DFT results

| formula | case | theory | remark | EB(Mg 2p3/2) − EB(substrate Mg 2p3/2) [eV] |
|---|---|---|---|---|
| clean MgO(100) | surface Mg atom (bonded to 3 O, and to F of the adsorbate; 0.6 Å above the adsorbate-free surface's top heavy atom) beside reacted F2 (split into 2 × F (on Mg)), θ = 0.71 nm⁻² | PBEsol ΔSCF on r2SCAN+rVV10 geometries | its lab check passed, but had no case like this; other products may be lower | 1.20 |